According to MACE-MPA-0+D3(BJ) (machine-learned potential), O5S3W4 (Cm) has a bulk modulus K of 43 GPa.